DFT results

* amorphous Zr<sub>62</sub>Si<sub>38</sub>: r²SCAN (remark: a learned potential made the glass) Young's modulus of elasticity 119.176 GPa
* tau-Co<sub>21</sub>Al<sub>2</sub>B<sub>6</sub>: r²SCAN Young's modulus of elasticity 242 GPa, A<sub>U</sub> 0.44
* amorphous Fe<sub>74</sub>B<sub>15</sub>Zr<sub>11</sub>: r²SCAN (remark: a learned potential made the glass; the density missed its lab check) Young's modulus of elasticity 141.859 GPa, mean coordination by solid-angle shells 12.175, mean bond length by solid-angle shells 2.573 Å
* amorphous Cu<sub>72</sub>Nb<sub>28</sub>: r²SCAN (remark: a learned potential made the glass) Young's modulus of elasticity 91.101 GPa
* amorphous Fe50Co36B14: r²SCAN (remark: a learned potential made the glass) Young's modulus of elasticity 149.176 GPa
* amorphous Fe<sub>80</sub>B<sub>12</sub>Si<sub>8</sub>: r²SCAN (remark: a learned potential made the glass) Young's modulus of elasticity 150.899 GPa
* amorphous B<sub>54</sub>N<sub>46</sub> (mass density 2.716 g cm⁻³): r2SCAN+rVV10 (remark: a learned potential made the glass) Young's modulus of elasticity 380.567 GPa, mean number of nearest neighbours 3.515, average bond length 1.540 Å, energy of formation from the elements -0.832 eV/atom, P -1.917 GPa
* amorphous Fe<sub>76</sub>B<sub>18</sub>Nb<sub>6</sub>: r²SCAN (remark: a learned potential made the glass; the density missed its lab check) Young's modulus of elasticity 160.312 GPa, mean coordination by solid-angle shells 12.250, mean bond length by solid-angle shells 2.51 Å